With B2GP-PLYP-D3(BJ)//ωB97X-D3(BJ), we obtain for the gas-phase dissociative ionization e⁻ + POI → PO⁺ + I + 2 e⁻ (remark: not checked against measurements) a thermochemical threshold E_th(0 K) of 10.67 eV.
With B2GP-PLYP-D3(BJ)//ωB97X-D3(BJ), we obtain for the gas-phase dissociative ionization e⁻ + Te(NMe2)(OH) → Te(NMe2) + OH⁺ + 2 e⁻ (remark: not checked against measurements) a thermochemical threshold E_th(0 K) of 15.60 eV.